{"formula": "interstitial C at the Σ9 (221)[11̄0] symmetric tilt grain boundary in CsCl-type RuAl", "case": "most stable site, one solute atom per 0.80 nm²", "xc": "r2SCAN", "shortest C-Ru distance from the solute [Å]": 1.99, "shortest C-Al distance from the solute [Å]": 2.07, "Bader charge of the C solute [e]": -1.28, "Voronoi volume of the C solute [Å³]": 9.6}
{"formula": "C at the Σ7 (0001) twist grain boundary in hcp Ru", "case": "most stable site, one solute atom per 1.33 nm²", "xc": "r2SCAN", "shortest C-Ru distance from the solute [Å]": 1.97, "Bader charge of the C solute [e]": -0.86, "Voronoi volume of the C solute [Å³]": 9.1}